We ran DFT-HSE06 on an atomically thin sheet of WSeTe (biaxial strain ε∥ = +1%) (remark: doubtful) and found that its electron affinity χ is 3.8 eV. When a sheet of BSb is calculated with HSEsol, the electron affinity χ is 4.2 eV. We ran DFT-PBE on an atomically thin sheet of CoCdBr4 (biaxial strain ε∥ = -2%) and found that its electron affinity χ is 5.7 eV. When an atomically thin sheet of lead(II) oxide (PbO) (biaxial strain ε∥ = -2%) is calculated with DFT-PBE, the electron affinity χ is 1.9 eV.